With r2SCAN molecular dynamics, we obtain for one impact of a neutral 25 eV Ar atom on (2×1)-O phase on Mo(110), with half a monolayer of O in threefold hollow sites (incident along the normal, aimed at a point 0.1 Å from the middle of the widest gap between the top atoms, on a line that passes 1.57 Å from Mo 0.1 Å below the top and 1.60 Å from Mo 0.1 Å below the top, slab at 0 K, depths below the host's highest atom, negative above it) (remark: one trajectory, not a mean) a depth of the projectile (at 35.7 fs) of -0.51 Å, a depth of the projectile (at 68 fs) of -0.20 Å, a depth of the projectile (at 119 fs) of -1.42 Å, a depth of the projectile (at 137 fs) of -2.01 Å, a depth of the projectile (at 155 fs) of -2.63 Å and a depth of the projectile (at 191 fs) of -3.90 Å. With optB88-vdW on rev-vdW-DF2 geometries, we obtain for an ordered monolayer of the phosphonic acid C6H6F9O3P (R-PO(OH)2 → RPO3H* + H*, R = 1H,1H,2H,2H-perfluorohexyl, H* on a surface anion) on bare (001) surface of the monoclinic polymorph of HfO2 (2.53 molecules per nm², 2 per cell) (remark: this kind of calculation missed its lab check; such changes were mostly too negative; the surface may rebuild to a lower form; protons moved, so the layer isn't quite the equation's product; includes a rearrangement of the surface) a change in work function on coating (the step in the vacuum level, with no band bending) of -1.11 eV. With HSE06, we obtain for C_Si near the SiO2/Si3N4 interface (1.8 Å into the amorphous SiO2 from interface 2, at a site bonded to 1 N + 3 O) (remark: one site in one model; one charge is only metastable; includes a wider rearrangement of the stack; its depth differs with its charge; this method missed its lab check) a transition level above valence band of amorphous Si3N4 (0/-1) of 5.57 eV, a transition level below conduction band of amorphous Si3N4 (0/-1) of -1.13 eV, a transition level above valence band of amorphous SiO2 (0/-1) of 7.91 eV and a transition level below conduction band of amorphous SiO2 (0/-1) of -0.44 eV. Calculations on tetragonal HfO2 (P42/nmc) whose O sites are 3.12% vacant, uncompensated (clamped to the polar phase's (111) plane at +2% biaxial strain, in its own lowest orientation, Hf32O62 cell) with LDA (remark: the same calculation in r2SCAN+rVV10 missed its lab check; the tetragonal cell is distorted, and is tetragonal only on average) yield an energy relative to the polar Pca21 film of 45.1 meV per formula unit. Calculations on the aqueous oxidation of the Si-Sb bond of Si(OH)3-SbH2 (a cluster model of antimony-doped silicon) by peracetic acid (3 further explicit waters, etchant at 1 mol/L, one-step oxidation) with PBE0-D3(BJ)/SMD//B3LYP-D4 (remark: this method missed its lab check) yield a Gibbs energy of the reactant complex relative to the separated reactants (25 °C) of 17.8 kJ/mol, a Gibbs energy of the transition state relative to the separated reactants (Si-O forms, Sb-O forms, Si-Sb breaks, O-O breaks and H transfer, 25 °C) of 71.1 kJ/mol and a Gibbs energy of the product complex relative to the separated reactants (25 °C) of -406.0 kJ/mol. With HSE06-D3(BJ)//r2SCAN+rVV10 with a ωB97M-V cluster correction, we obtain for the reaction Si-H* + SiH3(NiPr2) → Si-NiPr2* + SiH4 (ligand's swap with surface hydrogen) on Si(100)-(2×1), with one H on each dimer atom (1.18 nm² cell) (remark: not checked against measurements; a higher saddle may lie on the way) an activation barrier (from the adsorbed state) of 1.74 eV, a transition-state energy (relative to the separated reactants) of 1.19 eV, a reverse barrier (from the adsorbed products) of 1.13 eV and an overall barrier (largest rise from any state to a later one, desorption included) of 1.74 eV. With r²SCAN, we obtain for vacancy-mediated Nb diffusion in nickel monoaluminide (NiAl) (No. 221) (on Ni's site, paired with a vacancy of Ni) a Bader charge of Nb (in the lowest state) of -1.04 e, a magnetic moment of Nb (in the lowest state) of 0.77 μB, a relaxation volume (in the lowest state) of 9.2 Å³, a shortest Nb-Al distance (in the lowest state) of 2.60 Å and a shortest Nb-Ni distance (in the lowest state) of 2.86 Å. Calculations on interstitial Si near the interface of Si4O5N2 on Si(001) (1.6 Å into the Si from interface 1, bonded to 5 Si at charge +2, bonded to 4 Si at charge -1) with HSE06 (remark: one site in one model; the defect moves or rebonds away from this site; this method missed its lab check) yield an effective correlation energy U (charge 0) of 1.09 eV. Calculations on the reaction Si(SiH3)4(g) + H* → Si(SiH3)3* + SiH4(g) (exchange with a surface group; the two bonds swap partners) at a surface Ge atom on hydrogen-passivated germanium (110) surface (1.36 nm² cell) with RPBE//r2SCAN+rVV10 (remark: not checked against measurements) yield an adsorption energy before reaction (negative if bound) of 0.24 eV and a reaction energy (from the separated reactants to the separated products) of 0.34 eV. Calculations on F at the O position paired with Ge at the Al position in α-aluminum oxide (charge -1, spin 1/2, about C1 symmetry, nucleus: O with 4 Al at 1.87 to 1.99 Å, 2.86 Å from the atom with the most spin) with HSE06 (remark: this charge is never the stable one) yield an isotropic ¹⁷O hyperfine coupling a of -41.6 MHz, an axial ¹⁷O hyperfine coupling b (A∥ = a + 2b) of -4.10 MHz, a quadrupole coupling eQVzz/h of ¹⁷O of 2.26 MHz, a field-gradient asymmetry η of 0.40, a net spin on the atom (in its Voronoi cell) of 0.042 electrons and a net s spin on the atom (in its PAW sphere) of 0.004 electrons. With HSE06 on r2SCAN+rVV10 geometries, we obtain for Y,V-codoped polar orthorhombic ZrO2 (Pca2₁) with 6.25% Y and 6.25% V on the cation sites (stress-free, one quasi-random Zr28Y2V2O64 cell, lowest unconstrained path found for polarization reversal in 32 formula units) (remark: not checked against measurements; the path passes a structure below both polar states; its saddle is one of uniform reversal) a switching barrier of 0.2 meV per formula unit. With binary-encounter-Bethe (BEB) theory on G0W0 levels//ωB97X-D3(BJ), we obtain for gaseous GaMe3(py) (name: trimethyl(pyridine)gallium) (remark: not checked against measurements) a total electron-impact ionization cross section at 70 eV of 26.8 Å², a total electron-impact ionization cross section at 100 eV of 26.0 Å², a total electron-impact ionization cross section at 200 eV of 20.7 Å², a total electron-impact ionization cross section at 500 eV of 12.4 Å² and a total electron-impact ionization cross section at 1000 eV of 7.60 Å². With HSE06, we obtain for an O vacancy with 2 La in place of 2 Hf beside it near the interface of orthorhombic HfO2(100) on amorphous SiO2 (0.3 Å into the orthorhombic HfO2 from interface 1) (remark: one site in one model; shallow levels aren't counted) a stable charge with the Fermi level at the VBM of orthorhombic HfO2 of 2 e and a stable charge with the Fermi level at the CBM of orthorhombic HfO2 of -2 e. Calculations on a Ga atom (bonded to 4 O; to 5 O without the defect; 2.27 Å from the defect) at an O vacancy holding one H (charge -1; as H on metal; the missing O was bonded to 2 In and 2 Ga; nearest metals Ga at 1.9 Å, In at 2.1 Å, In at 2.2 Å, Ga at 2.3 Å and Ga at 3.6 Å) in amorphous indium gallium oxide with an atomic In:Ga ratio of 1:1 with HSE06 on r2SCAN geometries (remark: such values missed their lab check; a learned potential made the glass; metals trap two of the electrons, and in HSE06 such forms are almost never as stable as charge +1) yield a quadrupole coupling C_Q of ⁷¹Ga of 32.5 MHz. With PBEsol on r2SCAN+rVV10 geometries, we obtain for a short-circuited bottom SrRuO3(001) (SrO-terminated) / tetragonal P4mm PbTiO3(001) / top Pd(001) capacitor (17 cation planes thick, ending in TiO2, cubic perovskite SrRuO3 and fcc Pd strained to fit the film, abrupt single-domain model, polarized toward the top interface) (remark: not checked against measurements; sensitive to spin; a band edge is near the Fermi level in r2SCAN+rVV10, so carriers may spill into the film) an out-of-plane electric field in the film (negative if it opposes the polarization) of -3.6 MV/cm. With LAK + Landauer transport, we obtain for S_Al at the Σ3 (112)[1-10] STGB in L1₂ Al3Sc (0.61 solute atoms per nm²) (remark: the same calculation in r2SCAN missed its lab check on pure metals' clean boundaries; may not be converged) a specific resistance added to the clean boundary's of 0.050 fΩ m², a specific resistance of 1.82 fΩ m², a mean electron reflection probability of 50.5 % and a Landauer conductance per area of 0.2776 ×10¹⁵ S/m². With RPBE, we obtain for an individual Y atom on the (0001) surface of Hf (remark: the same calculation in r2SCAN+rVV10 missed its lab check on metal adatoms; the slab's magnetism may be an artefact) an adsorption energy from the free atom (negative if bound) of -3.926 eV. With r2SCAN ΔSCF on HSE06 geometries, we obtain for an O atom (bonded to 3 Hf at 2.02 to 2.29 Å; 2.5 Å from the defect's centre; 4.5 Å into the amorphous HfO2 from the SiO2/HfO2 interface nearest the channel's lower face) at an O vacancy (charge 0; 4.8 Å into the amorphous HfO2 from the SiO2/HfO2 interface nearest the channel's upper face) in a stack of HfO2/SiO2 gate stack on Si(110) (remark: atoms' shifts narrowly missed their lab check; one small model of the interface) a core-level O 1s binding-energy shift (relative to the same atom without the defect) of 0.15 eV. With PBEsol on HSE06 geometries, we obtain for Fe at the Mg position in magnesia (MgO) (charge 0, spin 2, about C2h symmetry, nucleus: O with 5 Mg at 2.10 to 2.12 Å and 1 Fe at 2.12 Å, 2.12 Å from the atom with the most spin, mean of 2 alike) an isotropic ¹⁷O hyperfine coupling a of -10.4 MHz, an axial ¹⁷O hyperfine coupling b (A∥ = a + 2b) of -1.87 MHz, a quadrupole coupling eQVzz/h of ¹⁷O of -0.98 MHz and a net spin on the atom (in its Voronoi cell) of 0.082 electrons. With rev-vdW-DF2, we obtain for the reaction Ir(hfac)(CO)* → Ir(CO)* + hfac* on Ir(100) (hfac: hexafluoroacetylacetonate) (remark: this method missed its lab check; a bond is so stretched that an adsorbate may be little more than its pieces; the barrier may be too low, as DFT didn't follow the whole path) an activation barrier from the adsorbed reactant of 0.68 eV. Calculations on Ge on La's site next to interstitial O in hexagonal La2O3 (P-3m1) (charge 0, spin 1/2, about C1 symmetry, nucleus: Ge with 4 O at 1.76 to 1.78 Å, part of the defect, 3.1 Å from the atom with the most spin) with HSE06 (remark: this charge is never the stable one; the isotropic part lacks core polarization) yield a principal ⁷³Ge hyperfine value (smallest in size) of 8.76 MHz, a principal ⁷³Ge hyperfine value (middle in size) of 9.10 MHz and a principal ⁷³Ge hyperfine value (largest in size) of 9.48 MHz. Calculations on the etch step *TiF + HF(g) → *TiF-F + H (on 1 O) (HF splitting its H-F bond) on fluorinated anatase TiO2(001), with 4.7 terminal F per nm² (1.28 nm² cell) with HSE06-D3(BJ)//r2SCAN+rVV10 (remark: not checked against measurements; a higher saddle may lie on the way; the saddle covers only a later part of the step; the saddle covers only part of the step) yield a reverse barrier of 0.74 eV. Calculations on the reaction SiH3CH3* → CH3* + SiH3* on Mo/Si-terminated tetragonal MoSi2(110) with RPBE//rev-vdW-DF2 (remark: not checked against measurements) yield a reaction energy (each species adsorbed separately) of 0.59 eV. With TASK on r2SCAN geometries, we obtain for α-Ga2O3 (R-3c) doped with Ce on 6.25% of the Ga sites (2.6×10²¹ cm⁻³) (periodic array of neutral dopants, at the undoped r2SCAN lattice, no spin-orbit coupling) (remark: not checked against measurements; one dopant per cell can't show mixed charge states; dopant states pin the Fermi level, so the carrier count is an estimate) a number of free electrons per dopant of 0.04.